r2SCAN+rVV10 predicts that an unsupported 6-cation-layer (100) slab cleaved from ferroelectric o-ZrO$_{2}$ (Pca21) (polar axis c, 1×2 cell, bare, doped with 1 Si for Zr per 51 Å² cell, dopants in the middle layers) (remark: not checked against measurements; includes the doped film's leaving its phase) has a mean CN_eff(Si) of 4.0, an average length of the bonds formed by silicon of 1.669 Å, an average q$_{Bader}$(Si) of 3.20 e and an average change in bond vectors far from the dopants of 0.27 Å. r2SCAN+rVV10 predicts that an unsupported 6-cation-layer (100) slab cleaved from ferroelectric o-Hf$_{0.5}$Zr$_{0.5}$O$_{2}$ (Pca21) (polar axis c, Hf and Zr in alternate planes, 1×2 cell, bare, doped with 1 Si for Hf per 51 Å² cell, dopants in the outermost cation layer at the face with the lower vacuum level before doping) (remark: not checked against measurements; the doped film is only metastable) has a mean CN_eff(Si) of 4.0, an average length of the bonds formed by silicon of 1.672 Å, an average q$_{Bader}$(Si) of 3.18 e and an average change in bond vectors far from the dopants of 0.02 Å. r2SCAN+rVV10 gives a free-standing (001) film of 6 cation layers cut from polar orthorhombic (Pca21) HfO2 (polar axis c, 1×2 cell, with 2 × (OH⁻ added on the positive face and H⁺ added on the negative face), doped with 1 Si for Hf per 52 Å² cell, dopants in the middle layers) (remark: not checked against measurements) a mean CN_eff(Si) of 4.0, an average length of the bonds formed by silicon of 1.670 Å, an average q$_{Bader}$(Si) of 3.20 e and an average change in bond vectors far from the dopants of 0.07 Å.